DFT results

We ran vdW-DF3-opt2 on orthorhombic ordered Ge0.75Si0.25 (space group No. 51) ((010) plane strained biaxially by -1.5%) and found that its volume is 21.8 Å³ per atom. We ran DFT (PBEsol) on rhombohedral CaHgSe2 (space group No. 166) and found that its volume is 24.4 Å³ per atom.